Relaxed structures from a DFT study of H2O adsorbed on Ir(111) precovered with 7.8 Cl per nm²

They can include metastable forms and reference structures, such as a clean host or a free molecule. Learned potentials proposed many of the starting structures, and made any amorphous part.

A slab (Cl8H2Ir96O), relaxed in rev-vdW-DF2 with the first 64 atoms held:
107
Lattice="10.9144 0 0 -5.4572 9.4522 0 0 0 27.5" pbc="T T F"
Ir 1.364 0.788 6
Ir 4.093 0.788 6
Ir 6.822 0.788 6
Ir 9.55 0.788 6
Ir 0 3.151 6
Ir 2.729 3.151 6
Ir 5.457 3.151 6
Ir 8.186 3.151 6
Ir -1.364 5.514 6
Ir 1.364 5.514 6
Ir 4.093 5.514 6
Ir 6.822 5.514 6
Ir -2.729 7.877 6
Ir 0 7.877 6
Ir 2.729 7.877 6
Ir 5.457 7.877 6
Ir 0 0 8.228
Ir 2.729 0 8.228
Ir 5.457 0 8.228
Ir 8.186 0 8.228
Ir -1.364 2.363 8.228
Ir 1.364 2.363 8.228
Ir 4.093 2.363 8.228
Ir 6.822 2.363 8.228
Ir -2.729 4.726 8.228
Ir 0 4.726 8.228
Ir 2.729 4.726 8.228
Ir 5.457 4.726 8.228
Ir -4.093 7.089 8.228
Ir -1.364 7.089 8.228
Ir 1.364 7.089 8.228
Ir 4.093 7.089 8.228
Ir 0 1.575 10.456
Ir 2.729 1.575 10.456
Ir 5.457 1.575 10.456
Ir 8.186 1.575 10.456
Ir -1.364 3.938 10.456
Ir 1.364 3.938 10.456
Ir 4.093 3.938 10.456
Ir 6.822 3.938 10.456
Ir -2.729 6.301 10.456
Ir 0 6.301 10.456
Ir 2.729 6.301 10.456
Ir 5.457 6.301 10.456
Ir -4.093 8.665 10.456
Ir -1.364 8.665 10.456
Ir 1.364 8.665 10.456
Ir 4.093 8.665 10.456
Ir 1.364 0.788 12.684
Ir 4.093 0.788 12.684
Ir 6.822 0.788 12.684
Ir 9.55 0.788 12.684
Ir 0 3.151 12.684
Ir 2.729 3.151 12.684
Ir 5.457 3.151 12.684
Ir 8.186 3.151 12.684
Ir -1.364 5.514 12.684
Ir 1.364 5.514 12.684
Ir 4.093 5.514 12.684
Ir 6.822 5.514 12.684
Ir -2.729 7.877 12.684
Ir 0 7.877 12.684
Ir 2.729 7.877 12.684
Ir 5.457 7.877 12.684
Ir 0.001 0.004 14.908
Ir 5.448 0.002 14.939
Ir 1.354 2.352 14.893
Ir 4.101 2.359 14.887
Ir 6.815 2.37 14.94
Ir 9.541 2.371 14.95
Ir 0.019 4.715 14.9
Ir 2.733 4.741 14.893
Ir 8.181 4.713 14.894
Ir -4.073 7.077 14.899
Ir -1.355 7.101 14.894
Ir 1.353 7.093 14.949
Ir 4.09 7.086 14.908
Ir 2.731 9.451 14.87
Ir 2.72 0.006 14.96
Ir 5.448 4.731 14.96
Ir 1.353 3.945 17.043
Ir -2.726 6.3 17.036
Ir 4.073 8.676 17.019
Ir 2.71 1.551 17.068
Ir 5.434 1.589 17.091
Ir 8.185 1.572 17.088
Ir -1.357 3.916 17.072
Ir 4.105 3.966 17.069
Ir 0.024 6.306 17.072
Ir 5.471 6.299 17.092
Ir -4.084 8.653 17.092
Ir 1.367 8.667 17.088
Ir -0.011 1.568 17.16
Ir 6.823 3.951 17.162
Ir 2.73 6.315 17.16
Ir -1.374 8.657 17.162
Cl 2.722 3.154 18.941
Cl -1.22 5.431 18.985
Cl 7.911 0.158 19.081
Cl 5.921 7.609 19.098
O 5.252 1.694 19.197
Cl -0.059 1.637 19.48
Cl 6.864 4.043 19.526
Cl 2.646 6.321 19.48
Cl -1.436 8.576 19.525
H 5.111 0.801 19.621
H 5.954 2.265 19.62

A slab (Cl8H2Ir96O), relaxed in rev-vdW-DF2 with the first 64 atoms held:
107
Lattice="10.9144 0 0 -5.4572 9.4522 0 0 0 27.5" pbc="T T F"
Ir 1.364 0.788 6
Ir 4.093 0.788 6
Ir 6.822 0.788 6
Ir 9.55 0.788 6
Ir 0 3.151 6
Ir 2.729 3.151 6
Ir 5.457 3.151 6
Ir 8.186 3.151 6
Ir -1.364 5.514 6
Ir 1.364 5.514 6
Ir 4.093 5.514 6
Ir 6.822 5.514 6
Ir -2.729 7.877 6
Ir 0 7.877 6
Ir 2.729 7.877 6
Ir 5.457 7.877 6
Ir 0 0 8.228
Ir 2.729 0 8.228
Ir 5.457 0 8.228
Ir 8.186 0 8.228
Ir -1.364 2.363 8.228
Ir 1.364 2.363 8.228
Ir 4.093 2.363 8.228
Ir 6.822 2.363 8.228
Ir -2.729 4.726 8.228
Ir 0 4.726 8.228
Ir 2.729 4.726 8.228
Ir 5.457 4.726 8.228
Ir -4.093 7.089 8.228
Ir -1.364 7.089 8.228
Ir 1.364 7.089 8.228
Ir 4.093 7.089 8.228
Ir 0 1.575 10.456
Ir 2.729 1.575 10.456
Ir 5.457 1.575 10.456
Ir 8.186 1.575 10.456
Ir -1.364 3.938 10.456
Ir 1.364 3.938 10.456
Ir 4.093 3.938 10.456
Ir 6.822 3.938 10.456
Ir -2.729 6.301 10.456
Ir 0 6.301 10.456
Ir 2.729 6.301 10.456
Ir 5.457 6.301 10.456
Ir -4.093 8.665 10.456
Ir -1.364 8.665 10.456
Ir 1.364 8.665 10.456
Ir 4.093 8.665 10.456
Ir 1.364 0.788 12.684
Ir 4.093 0.788 12.684
Ir 6.822 0.788 12.684
Ir 9.55 0.788 12.684
Ir 0 3.151 12.684
Ir 2.729 3.151 12.684
Ir 5.457 3.151 12.684
Ir 8.186 3.151 12.684
Ir -1.364 5.514 12.684
Ir 1.364 5.514 12.684
Ir 4.093 5.514 12.684
Ir 6.822 5.514 12.684
Ir -2.729 7.877 12.684
Ir 0 7.877 12.684
Ir 2.729 7.877 12.684
Ir 5.457 7.877 12.684
Ir 0.005 0.006 14.875
Ir 8.189 0.006 14.937
Ir -1.356 2.351 14.936
Ir 1.385 2.373 14.885
Ir 0.003 4.725 14.854
Ir 2.736 4.734 14.936
Ir 5.456 4.72 14.938
Ir 8.192 4.703 14.885
Ir -4.081 7.082 14.872
Ir -1.37 7.09 14.936
Ir 1.35 7.096 14.885
Ir 4.089 7.08 14.871
Ir -2.716 9.446 14.94
Ir 5.46 0.003 14.972
Ir 4.1 2.358 14.968
Ir 6.824 2.358 14.971
Ir -1.331 3.92 17.046
Ir 1.369 3.962 17.046
Ir -0.016 6.283 17.047
Ir 5.433 6.292 17.034
Ir -4.064 8.633 17.039
Ir 4.114 8.686 17.033
Ir 0.034 1.581 17.081
Ir 2.723 1.584 17.106
Ir 5.469 1.569 17.148
Ir 6.844 3.94 17.107
Ir -2.72 6.267 17.076
Ir 2.714 6.311 17.083
Ir 1.372 8.642 17.106
Ir 8.225 1.565 17.156
Ir 4.091 3.958 17.157
Ir -1.371 8.642 17.156
Cl 0.007 4.704 19.047
Cl 5.457 7.865 18.982
Cl 1.391 1.525 19.141
Cl 7.462 5.101 19.144
Cl 2.071 7.51 19.142
O 5.477 1.581 19.274
Cl -1.501 8.373 19.45
Cl 8.438 1.571 19.509
Cl 3.976 4.128 19.51
H 6.432 1.612 19.58
H 5.022 2.421 19.58

A slab (Cl8H2Ir96O), relaxed in rev-vdW-DF2 with the first 64 atoms held:
107
Lattice="10.9144 0 0 -5.4572 9.4522 0 0 0 27.5" pbc="T T F"
Ir 1.364 0.788 6
Ir 4.093 0.788 6
Ir 6.822 0.788 6
Ir 9.55 0.788 6
Ir 0 3.151 6
Ir 2.729 3.151 6
Ir 5.457 3.151 6
Ir 8.186 3.151 6
Ir -1.364 5.514 6
Ir 1.364 5.514 6
Ir 4.093 5.514 6
Ir 6.822 5.514 6
Ir -2.729 7.877 6
Ir 0 7.877 6
Ir 2.729 7.877 6
Ir 5.457 7.877 6
Ir 0 0 8.228
Ir 2.729 0 8.228
Ir 5.457 0 8.228
Ir 8.186 0 8.228
Ir -1.364 2.363 8.228
Ir 1.364 2.363 8.228
Ir 4.093 2.363 8.228
Ir 6.822 2.363 8.228
Ir -2.729 4.726 8.228
Ir 0 4.726 8.228
Ir 2.729 4.726 8.228
Ir 5.457 4.726 8.228
Ir -4.093 7.089 8.228
Ir -1.364 7.089 8.228
Ir 1.364 7.089 8.228
Ir 4.093 7.089 8.228
Ir 0 1.575 10.456
Ir 2.729 1.575 10.456
Ir 5.457 1.575 10.456
Ir 8.186 1.575 10.456
Ir -1.364 3.938 10.456
Ir 1.364 3.938 10.456
Ir 4.093 3.938 10.456
Ir 6.822 3.938 10.456
Ir -2.729 6.301 10.456
Ir 0 6.301 10.456
Ir 2.729 6.301 10.456
Ir 5.457 6.301 10.456
Ir -4.093 8.665 10.456
Ir -1.364 8.665 10.456
Ir 1.364 8.665 10.456
Ir 4.093 8.665 10.456
Ir 1.364 0.788 12.684
Ir 4.093 0.788 12.684
Ir 6.822 0.788 12.684
Ir 9.55 0.788 12.684
Ir 0 3.151 12.684
Ir 2.729 3.151 12.684
Ir 5.457 3.151 12.684
Ir 8.186 3.151 12.684
Ir -1.364 5.514 12.684
Ir 1.364 5.514 12.684
Ir 4.093 5.514 12.684
Ir 6.822 5.514 12.684
Ir -2.729 7.877 12.684
Ir 0 7.877 12.684
Ir 2.729 7.877 12.684
Ir 5.457 7.877 12.684
Ir 0.005 0.012 14.902
Ir 5.464 0.006 14.897
Ir 4.089 2.349 14.937
Ir 1.381 2.354 14.894
Ir 6.833 2.351 14.933
Ir 9.544 2.353 14.891
Ir -2.715 4.709 14.94
Ir 0.006 4.74 14.904
Ir 2.723 4.708 14.943
Ir 5.462 4.718 14.861
Ir -4.086 7.078 14.919
Ir -1.373 7.082 14.892
Ir 1.382 7.083 14.89
Ir 4.097 7.078 14.919
Ir -2.725 9.432 14.953
Ir 2.733 9.434 14.958
Ir 0.007 1.563 17.041
Ir 5.466 6.251 17.038
Ir 2.731 1.551 17.148
Ir 5.467 1.559 17.104
Ir -1.371 3.941 17.07
Ir 1.389 3.941 17.078
Ir 4.097 3.925 17.075
Ir 6.837 3.924 17.074
Ir -2.717 6.284 17.15
Ir 0.008 6.276 17.05
Ir 2.738 6.284 17.142
Ir -4.093 8.66 17.096
Ir -1.381 8.657 17.067
Ir 1.399 8.657 17.07
Ir 4.113 8.66 17.096
Ir 8.205 1.553 17.152
Cl 0.008 3.261 18.987
Cl 5.468 4.624 19.003
Cl 0.006 7.927 18.972
Cl 5.467 8.491 19.117
O 5.469 1.68 19.209
Cl 2.632 1.389 19.511
Cl 8.305 1.396 19.515
Cl -2.666 6.206 19.472
Cl 2.686 6.209 19.466
H 4.62 1.357 19.626
H 6.319 1.359 19.626

A slab (Cl8Ir96), relaxed in rev-vdW-DF2 with the first 64 atoms held:
104
Lattice="10.9144 0 0 -5.4572 9.4522 0 0 0 27.5" pbc="T T F"
Ir 1.364 0.788 6
Ir 4.093 0.788 6
Ir 6.822 0.788 6
Ir 9.55 0.788 6
Ir 0 3.151 6
Ir 2.729 3.151 6
Ir 5.457 3.151 6
Ir 8.186 3.151 6
Ir -1.364 5.514 6
Ir 1.364 5.514 6
Ir 4.093 5.514 6
Ir 6.822 5.514 6
Ir -2.729 7.877 6
Ir 0 7.877 6
Ir 2.729 7.877 6
Ir 5.457 7.877 6
Ir 0 0 8.228
Ir 2.729 0 8.228
Ir 5.457 0 8.228
Ir 8.186 0 8.228
Ir -1.364 2.363 8.228
Ir 1.364 2.363 8.228
Ir 4.093 2.363 8.228
Ir 6.822 2.363 8.228
Ir -2.729 4.726 8.228
Ir 0 4.726 8.228
Ir 2.729 4.726 8.228
Ir 5.457 4.726 8.228
Ir -4.093 7.089 8.228
Ir -1.364 7.089 8.228
Ir 1.364 7.089 8.228
Ir 4.093 7.089 8.228
Ir 0 1.575 10.456
Ir 2.729 1.575 10.456
Ir 5.457 1.575 10.456
Ir 8.186 1.575 10.456
Ir -1.364 3.938 10.456
Ir 1.364 3.938 10.456
Ir 4.093 3.938 10.456
Ir 6.822 3.938 10.456
Ir -2.729 6.301 10.456
Ir 0 6.301 10.456
Ir 2.729 6.301 10.456
Ir 5.457 6.301 10.456
Ir -4.093 8.665 10.456
Ir -1.364 8.665 10.456
Ir 1.364 8.665 10.456
Ir 4.093 8.665 10.456
Ir 1.364 0.788 12.684
Ir 4.093 0.788 12.684
Ir 6.822 0.788 12.684
Ir 9.55 0.788 12.684
Ir 0 3.151 12.684
Ir 2.729 3.151 12.684
Ir 5.457 3.151 12.684
Ir 8.186 3.151 12.684
Ir -1.364 5.514 12.684
Ir 1.364 5.514 12.684
Ir 4.093 5.514 12.684
Ir 6.822 5.514 12.684
Ir -2.729 7.877 12.684
Ir 0 7.877 12.684
Ir 2.729 7.877 12.684
Ir 5.457 7.877 12.684
Ir 0.004 0.006 14.88
Ir 8.192 0.006 14.936
Ir 1.379 2.374 14.887
Ir 4.092 2.36 14.941
Ir 6.832 2.365 14.944
Ir 9.556 2.35 14.945
Ir -2.718 4.708 14.887
Ir 0.004 4.725 14.857
Ir 2.74 4.732 14.945
Ir 5.456 4.722 14.939
Ir -4.08 7.083 14.877
Ir -1.37 7.09 14.946
Ir 1.352 7.089 14.889
Ir 4.088 7.079 14.876
Ir -2.721 9.444 14.94
Ir 0.006 9.442 14.941
Ir 1.371 3.962 17.05
Ir 5.429 6.29 17.038
Ir -4.062 8.632 17.046
Ir 4.113 8.69 17.036
Ir 0.031 1.581 17.091
Ir 2.736 1.586 17.104
Ir 5.465 1.571 17.078
Ir -1.331 3.917 17.051
Ir 6.84 3.928 17.11
Ir -2.72 6.271 17.087
Ir -0.018 6.284 17.056
Ir 2.716 6.31 17.093
Ir 1.362 8.654 17.104
Ir 8.192 1.565 17.163
Ir 4.107 3.93 17.164
Ir -1.359 8.664 17.164
Cl 0.012 4.724 19.049
Cl 5.463 7.87 18.982
Cl 1.379 1.531 19.134
Cl 7.475 5.132 19.133
Cl 2.091 7.51 19.134
Cl 8.235 1.581 19.472
Cl 4.076 3.949 19.473
Cl -1.362 8.614 19.472
